First-principles data

Within HSE, LiBeBO3 (space group P-1) is found to have a theoretical Eg (direct) of 8.30 eV.
Within GGA-PBE, ordered MgTe0.5S0.5 (space group Pna21, no. 33) is found to have a theoretical Eg (direct) of 2.65 eV.
LiFeSe2 (space group R3m, no. 160) was studied in HSE, where its theoretical Eg (direct) equals 1.54 eV.
Within HSE, NaInBr2 (space group Cmcm, no. 63) is found to have a theoretical Eg (direct) of 1.91 eV.
Within r²SCAN, BeMoO4 (beryllium molybdate) (space group P6422, no. 181) is found to have a theoretical Eg (direct) of 4.46 eV.
Rb2ZnSiO4 (space group Pc, no. 7) was studied in GGA-PBE, where its theoretical Eg (direct) equals 3.47 eV.
Within HSE, Sr2CoTaO6 (space group Fm-3m) is found to have a theoretical Eg (direct) of 3.99 eV.
CsSrPS4 (space group P21/m, no. 11) was studied in GGA-PBE, where its theoretical Eg (direct) equals 2.74 eV.
Ba3SrTa2O9 (space group P-3m1) was studied in r²SCAN, where its theoretical Eg (direct) equals 4.07 eV.
KVBr3 (space group P63/m, no. 176) was studied in r²SCAN, where its theoretical Eg (direct) equals 2.49 eV.
NH4MnF3 (space group P-4m2, no. 115) was studied in r2SCAN+rVV10, where its theoretical Eg (direct) equals 3.35 eV.
Within HSE, CsTmS2 (space group R-3m, no. 166) (remark: 4f levels left out) is found to have a theoretical Eg (direct) of 3.61 eV.
Within HSEsol, BeAl2Te4 (space group I-4, no. 82) is found to have a theoretical Eg (direct) of 2.31 eV, a ρ of 4.85 g/cc and an energy above the convex hull of competing phases of -9 meV atom⁻¹.
Within HSE, ordered ThSe1.5S0.5 (space group P-62m, no. 189) is found to have a theoretical Eg (direct) of 0.79 eV.
Within HSE, CaMoO3(SeO3) (space group P21, no. 4) is found to have a theoretical Eg (direct) of 4.97 eV.
KNaLaNbO5 (space group P4/nmm, no. 129) was studied in HSE, where its theoretical Eg (direct) equals 5.12 eV.
Within r²SCAN, BaVRuH6 (space group Fdd2, no. 43) is found to have a theoretical Eg (direct) of 0.58 eV.
Rb2AlS2I (space group Ama2, no. 40) was studied in HSEsol, where its theoretical Eg (direct) equals 4.28 eV, its ρ equals 2.89 g/cc and its energy above the convex hull of competing phases equals 35 meV atom⁻¹.
ScSeBr (space group Pmmn, no. 59) was studied in HSE, where its theoretical Eg (direct) equals 2.41 eV.
Within HSE, CuFeSe2 (copper iron diselenide) (space group R3m, no. 160) is found to have a theoretical Eg (direct) of 0.51 eV.
Within HSE, Cs2LiI3 (space group Cmcm, no. 63) is found to have a theoretical Eg (direct) of 4.94 eV.
BaPoO3 (space group R3c, no. 161) was studied in HSE, where its theoretical Eg (direct) equals 3.36 eV and its ρ equals 7.41 g/cc.
Within HSE, ordered Cs0.6Rb0.4Br0.4Cl0.6 (space group P4/mmm, no. 123) is found to have a theoretical Eg (direct) of 5.80 eV.
MgBe2N2 (space group P-3m1, no. 164) was studied in HSE, where its theoretical Eg (direct) equals 6.56 eV.